First-principles data

| Formula | Symmetry | System | Theory | Remark | Result |
|---|---|---|---|---|---|
| BaLaPd2 | P21/m | - | DFT-r2SCAN | - | ρ_calc 7.23 g/cm³; E_hull (compound itself excluded from the hull) 8 meV per atom; cohesive energy 4.25 eV/atom; density of states at the Fermi level 0.56 per eV per atom |
| CaGdLuO₄ | No. 62 | - | DFT-r2SCAN | - | K_0 135 GPa |
| Na₆Ca(SO₄)₄ | No. 14 | - | r2SCAN+rVV10 | - | computed bandgap 6.0 eV |
| TlLa₁₅O₂₄ (404̄1) surface | No. 148 | - | DFT-r2SCAN | - | E_vac − E_VBM 5.0 eV |
| Ag₃SiO₄ | No. 161 | - | DFT-HSE06 | - | formation energy from the elements -1.0 eV/atom |
| KNa₃SiO₄ | No. 2 | - | DFT-r2SCAN | - | net magnetic moment μ 0.0 μB per atom |
| KCu₁₅Zn₈Sn₈S₃₂ | No. 81 | - | r2SCANh | - | formation energy from the elements -0.6 eV/atom |
| ThNiGe | No. 194 | - | DFT-r2SCAN | - | formation energy from the elements -0.8 eV/atom |
| LiVP | No. 129 | - | DFT-r2SCAN | - | V/N 15 A^3/atom |
| half-Heusler LiMgSb | No. 216 | - | r2SCAN+rVV10 | - | K_0 39 GPa |
| SrNb2O4 | Pbcm | no spin | DFT-r2SCAN | - | formation energy from the elements -2.9 eV/atom |
| MgCuGaSn₃As₆ | No. 111 | - | r2SCAN+rVV10 | - | K_0 63 GPa |
| ZnH(OH) | No. 62 | (031) surface plane | DFT-r2SCAN | - | γ_surf 0.4 J m⁻² |
| MgAlSbTe | Pmn21 | - | HSEsol | - | net magnetic moment μ 0.0 μB per atom |
| Zn₂AuAlS₄ | No. 5 | - | DFT-r2SCAN | - | ρ_calc 4.95 g/cm³; cohesive energy 3.57 eV/atom |
| LiTi₆Nb₁₂C₁₅S₆ | No. 162 | - | DFT-r2SCAN | - | ρ_calc 5.82 g/cm³; E_hull (compound itself excluded from the hull) 47 meV per atom; cohesive energy 6.89 eV/atom; density of states at the Fermi level 0.36 per eV per atom |
| L12 scandium trialuminide (221) surface | - | - | DFT-r2SCAN | - | γ_surf 1.5 J m⁻² |
| CrTi₁₇O₃₆ | No. 8 | - | r2SCAN+U | - | formation energy from the elements -3.2 eV/atom |
| LiNi₁₆Si₂₄Te₈ (0001) surface | No. 164 | slab: large | RPBE | relaxed again to a volume 8% larger than its try's | RPBE adsorption energy of H 0.79 eV |
| Ta₃Pd₅Te₂ (001) surface | No. 38 | - | DFT-r2SCAN | on the second side of (001), next to Te | r2SCAN H₂S(g) dissociative chemisorption barrier 1.57 eV; kinetic barrier to dissociation of surface-bound H₂S with the r2SCAN meta-GGA 1.67 eV; r2SCAN TS energy for H₂S dissociation relative to the gas-phase molecule and clean surface 1.57 eV; r2SCAN energy of H₂S fragments coadsorbed on neighboring sites 1.41 eV |
| niobium(IV) oxide (NbO₂) | No. 141 | (001) surface plane, slab: large | learned potential, on a structure that it relaxed and DFT didn't | - | MLIP adsorption energy of H (MLIP-relaxed structure, no DFT relaxation) -0.05 eV |
| GdMgZn₂N₁₆H₃₂Cl₈ | No. 10 | - | r2SCAN+rVV10 | - | maximum local magnetic moment 7.22 Bohr magnetons; net magnetization 0.00 T; energy of the lowest non-ferromagnetic order relative to the ferromagnetic state -4 meV per magnetic atom |
| PdPt2Sn3S3 | Pca21 | (010) surface, slab: large | the study of adsorption in HSE06+D4 (starting from r2SCAN+rVV10's structures) | - | CO adsorption energy (HSE06+D4) -0.85 eV |
| CoPt₂Sn₃Te₃ (001) surface | No. 29 | slab: large | DFT-r2SCAN | - | r²SCAN adsorption energy of CO -1.90 eV |